Crystal  Space group  Functional  Colour parameter L*  CIELAB a* (+ red, − green)  b*  Chroma (C*ab)
orthorhombic Ti₃InC  #63  r2SCAN meta-GGA  75  -2  4  5
orthorhombic Ti₄NbCo₃  #47  r2SCAN meta-GGA  80  1  1  1
cubic RhPdGe  #216  r2SCAN meta-GGA  77  2  9  9
CaIn2Sb2  R-3m  r2SCAN+rVV10  73  -3  -2  3
monoclinic Mg₂Pd₂Al₃  #12  r2SCAN meta-GGA  82  0.00  2  2
hexagonal BaAu₄Sn₆  #187  r2SCAN meta-GGA  87  -1  2  2
YMgAg6  C2/m  r2SCAN meta-GGA  84  0.00  1  1
hexagonal CaYPd₄Al₂  #187  r2SCAN meta-GGA  78  12  17  21
hexagonal YAgZn  #194  r2SCAN meta-GGA  85  -2  22  22
orthorhombic Ca₆AuGa₅  #65  r2SCAN meta-GGA  84  1  10  10
tetragonal Zn₉GaAl₂  #123  r2SCAN meta-GGA  91  8  0.00  8
Pd2Cu3Au  P4/mmm  r2SCAN meta-GGA  83  1  6  6